Formula & System & Functional & Remark & Result \\
\hline
a bilayer of H-WSTe (Te-W-S from the bottom) on WSe2 in AbA BaB stacking & sites lettered from the bottom, anions in capitals, strained to a common lattice & rev-vdW-DF2 & not checked against measurements; sensitive to the choice of valence shells & interlayer separation measured between the facing planes of atoms 3.317 Å \\
2L PtS$_{2}$ with antiparallel AbC-AcB stacking order & at -4% biaxial strain, sites lettered from the bottom, anions in capitals & r²SCAN+rVV10 & not checked against measurements & interlayer separation measured between the facing planes of atoms 3.054 Å; electrostatic potential step Δφ across the slab (vacuum above minus below) 77.6 mV; rigid-layer shear mode frequency 16.9 cm-1; ω$_{LBM}$ (rigid layers) 27.0 cm-1; change in average atomic-site electrostatic potential from the bottom layer to the top layer 71.7 mV; electron transfer from the bottom layer to the top layer -2.35 ×10¹² cm⁻² \\
an antiparallel bilayer of SnSe2 in AbC AcB stacking & at -2% biaxial strain, sites lettered from the bottom, anions in capitals & LDA & not checked against measurements & interlayer separation measured between the facing planes of atoms 2.799 Å; electrostatic potential step Δφ across the slab (vacuum above minus below) 28.1 mV; rigid-layer shear mode frequency 19.6 cm-1; ω$_{LBM}$ (rigid layers) 29.5 cm-1; change in average atomic-site electrostatic potential from the bottom layer to the top layer 35.5 mV \\
Bernal-stacked bilayer BN in the parallel Ab Bc configuration & at +1% biaxial strain, sites lettered from the bottom, anions in capitals & optB86b-vdW & not checked against measurements; sensitive to the choice of valence shells & interlayer separation measured between the facing planes of atoms 3.267 Å \\
parallel-stacked bilayer GaSe in the AbbA BccB configuration & sites lettered from the bottom, anions in capitals & optB86b-vdW & not checked against measurements; sensitive to the choice of valence shells & interlayer separation measured between the facing planes of atoms 3.210 Å \\
a parallel bilayer of WS2 in AbA BcB stacking & sites lettered from the bottom, anions in capitals & LDA & not checked against measurements & interlayer separation measured between the facing planes of atoms 2.934 Å; electrostatic potential step Δφ across the slab (vacuum above minus below) -79.9 mV; rigid-layer shear mode frequency 19.7 cm-1; ω$_{LBM}$ (rigid layers) 29.6 cm-1; E$_{VB}$(K) − E_(VB−1)(K) 92 meV; change in average atomic-site electrostatic potential from the bottom layer to the top layer -78.7 mV \\
single-layer CdBr$_{2}$ stacked on single-layer InSe in the parallel AbbA BcA arrangement & sites lettered from the bottom, anions in capitals, strained to a common lattice & optB86b-vdW & not checked against measurements; sensitive to the choice of valence shells & interlayer separation measured between the facing planes of atoms 3.117 Å \\
parallel-stacked bilayer H-MoTe$_{2}$ (AbA BcB) & at -4% biaxial strain, sites lettered from the bottom, anions in capitals & optB86b-vdW & not checked against measurements; sensitive to the choice of valence shells & interlayer separation measured between the facing planes of atoms 3.540 Å \\